First-principles data

We ran r2SCAN meta-GGA on FeCo6Ge (P-6m2) and found that its reflectance (λ = 450 nm) is 65 %, its reflectance (λ = 550 nm) is 64 %, its reflectance (λ = 633 nm) is 63 % and its reflectance (λ = 650 nm) is 64 %.

When HfPdAs (P-62m) is calculated with r2SCAN meta-GGA, the reflectance (λ = 450 nm) is 43 %, the reflectance (λ = 550 nm) is 44 %, the reflectance (λ = 633 nm) is 45 % and the reflectance (λ = 650 nm) is 45 %.